First-principles data

V₁₇S₃₂ (P1̄) | r2SCAN | mass density 3.52 g/cc | energy above the convex hull of competing phases 20 meV atom⁻¹ | cohesive energy per atom 4.62 eV/atom